Simulation summary

amorphous Al2O3 with 7.2 OH per nm², reaction Mo(MeCp)(CO)2(NO) → Mo(MeCp)(CO)(NO)* + CO (Mo(MeCp)(CO)2(NO) = dicarbonyl(methylcyclopentadienyl)(nitrosyl)molybdenum), 1.11 nm² cell, gas at 10 Pa by transition-state theory on r2SCAN+rVV10 (remark: this method missed its lab check on sticking probabilities; one patch of a glass that a learned potential made; the slab has a lower form) -> base-10 logarithm of the per-site net rate in s⁻¹ at 150 °C, assuming no competing reactions -4.7, base-10 logarithm of the per-site net rate in s⁻¹ at 250 °C, assuming no competing reactions -4.3, base-10 logarithm of the per-site net rate in s⁻¹ at 350 °C, assuming no competing reactions -4.0, base-10 logarithm of the per-site net rate in s⁻¹ at 450 °C, assuming no competing reactions -3.8
a-Si3N4 surface bearing 4.3 NH2 groups and 4.3 NH groups per nm², reaction [C2H3O2]* + Ru(dmbd)(CO)3 → [C2H3O2]Ru(dmbd)(CO)2* + CO (Ru(dmbd)(CO)3 = tricarbonyl(2,3-dimethylbutadiene)ruthenium) at a full inhibitor layer of acetic acid (bound by AcOH + NH2* → C2H3O2* + NH3; 4.3 per nm²), cell footprint 1.16 nm², gas pressure set to 10 Pa by transition-state theory on r2SCAN+rVV10 (remark: not checked against measurements; a spectator ligand has slipped on or left its metal; from a constrained structure, not a true saddle; its edge-sharing tetrahedra may be unusually reactive; one patch of a glass that a learned potential made; the slab has a lower form; the true top may be higher; with estimated vibrations) -> base-10 logarithm of the per-site net rate in s⁻¹ at 150 °C, assuming no competing reactions -19.0, base-10 logarithm of the per-site net rate in s⁻¹ at 250 °C, assuming no competing reactions -16.0, base-10 logarithm of the per-site net rate in s⁻¹ at 350 °C, assuming no competing reactions -14.0
bare W(110), reaction [C6H4N3]H* + HfCp(NMe2)3 → [C6H4N3]Hf(C5H5)(NMe2)2* + HNMe2 (HfCp(NMe2)3 = (cyclopentadienyl)tris(dimethylamido)hafnium) at a full inhibitor layer of benzotriazole (bound by benzotriazole → C6H5N3*; 2.0 per nm²), 1.48 nm² cell, gas at 10 Pa by transition-state theory on optB88-vdW//r2SCAN+rVV10 (remark: not checked against measurements; a spectator ligand has slipped on or left its metal; from a constrained structure, not a true saddle; with estimated vibrations) -> base-10 logarithm of the per-site net rate in s⁻¹ at 150 °C, assuming no competing reactions -5.8, base-10 logarithm of the per-site net rate in s⁻¹ at 250 °C, assuming no competing reactions -5.9, base-10 logarithm of the per-site net rate in s⁻¹ at 350 °C, assuming no competing reactions -6.1
amorphous SiO2 film surface with an areal OH density of 4.1/nm², reaction O-[C5H15N2Si]* + MoO2Cl2 → O-MoOCl2(O[C5H15N2Si])* at a full inhibitor layer of tris(dimethylamino)(methyl)silane (bound by SiMe(NMe2)3 + H* → SiC5H15N2* + C2H7N; 1.4 per nm²), less one molecule per cell,, cell footprint 1.45 nm², gas pressure set to 10 Pa by transition-state theory on HSE06-D3(BJ)//r2SCAN+rVV10 (remark: not checked against measurements; one patch of a glass that a learned potential made; the product can fall back, so it assumes a further step that takes 1 s; the slab has a lower form; with estimated vibrations) -> base-10 logarithm of the per-site net rate in s⁻¹ at 250 °C, assuming no competing reactions -15.5, base-10 logarithm of the per-site net rate in s⁻¹ at 400 °C, assuming no competing reactions -13.1, base-10 logarithm of the per-site net rate in s⁻¹ at 550 °C, assuming no competing reactions -13.3